Calculated properties

| Compound | System | Functional | Remark | Result |
|---|---|---|---|---|
| clean GaP(001)-2×4 with mixed dimers | reaction GaCl(g) → GaCl* (adsorption of a growth species), 2.36 nm² cell | r²SCAN+rVV10 | a bond of the slab itself opens; its k-points omit Γ, so the gap may be too wide | highest occupied level of the slab (before adsorption, relative to vacuum) -4.89 eV; lowest unoccupied level of the slab (before adsorption, relative to vacuum) -3.42 eV; highest occupied level of the slab (with the molecule adsorbed, relative to vacuum) -5.27 eV; lowest unoccupied level of the slab (with the molecule adsorbed, relative to vacuum) -3.81 eV |
| Si(111), with one F on each top Si atom | etch step (*Si)3SiF + H2O(g) → (*Si)3Si(OH) + HF(g) (H2O replacing F), 1.15 nm² cell | r²SCAN+rVV10 | its k-points omit Γ, so the gap may be too wide | highest occupied level of the slab relative to the vacuum level before reaction -6.83 eV; lowest unoccupied level of the slab relative to the vacuum level before reaction -5.53 eV; highest occupied energy level of the slab relative to vacuum after the reaction step and removal of any gaseous product -6.49 eV |